DFT results

At the GGA-PBEsol level, purple plague (Al2Au) shows a lowest optical phonon at the zone centre (negative if imaginary) of 228.9 cm⁻¹. At the MACE-MPA-0 (machine-learned potential) level, Mn2CoNi2 (I4mm) shows a lowest optical phonon at the zone centre (negative if imaginary) of 99.34 cm⁻¹.